## AlCrTiC [P-3m1], P3m1 order with 17% unlike pairs
MACE-MPA-0 (machine-learned potential) results
formation energy: -0.45 eV per atom

## AlTaB₄ [Pmmm]
LAK results
formation energy: -0.29 eV per atom

## lanthanum aluminate (LaAlO₃) [I4/mcm]
MS2 results
remark: doubtful: it includes the strain energy of another functional's geometry
formation energy: -3.55 eV per atom
experiment: LaAlO3 (perovskite, R-3c): formation enthalpy = -1801.6 kJ/mol (298 K)

## Zr₂Pb₃O₇ [I4/mmm]
LAK results
remark: doubtful: it includes the strain energy of another functional's geometry
formation energy: -2.50 eV per atom

## Hf3MoNb2N6 [P-3m1]
MACE-MPA-0 (machine-learned potential) results
formation energy: -1.26 eV per atom

## ZnGe2O5 [P-1]
r²SCAN results
formation energy: -1.78 eV per atom

## Pb2SnTi3O9 [P4/mmm]
PBE results
formation energy: -2.27 eV per atom

## NiRuSi₂ [Pmn2₁]
PBEsol results
formation energy: -0.65 eV per atom

## LaLiSb₂O₇ [I-4m2]
MACE-MPA-0 (machine-learned potential) results
formation energy: -2.06 eV per atom

## MgP₂Mo₂O₁₀ [P1]
r²SCAN results
remark: doubtful: it includes the strain energy of another functional's geometry
formation energy: -2.40 eV per atom

## Zr₂LaNaO₆ [I-42m]
RPBE results
remark: doubtful: it includes the strain energy of another functional's geometry
formation energy: -3.02 eV per atom

## Sr₄SbNbS₈ [C2/m]
PBE results
formation energy: -1.37 eV per atom

## Sc₃InZn₂O₈ [R-3m]
LDA results
formation energy: -2.98 eV per atom

## Al₂In₄AsSb₅ [P3m1]
SevenNet-0 (machine-learned potential) results
formation energy: -0.14 eV per atom

## Cr₄CdO₉ [P4/n]
PBE+U results
formation energy: -1.75 eV per atom

## ordered AlP₀.₅As₀.₅ [Pmn2₁]
LDA results
formation energy: -0.53 eV per atom